With DD-RSH-CAM, we obtain for molybdenum at an interstitial site in ordered Mg₀.₂₅Zn₀.₇₅Se (#215) (ordered alloy) a shortest Mo–Se separation, defect charge +3 of 2.68 Å, a shortest Mo–Se separation, defect charge +2 of 2.70 Å, a shortest Mo–Zn separation, defect charge +1 of 2.64 Å and a shortest Mo–Zn separation, defect charge 0 of 2.61 Å.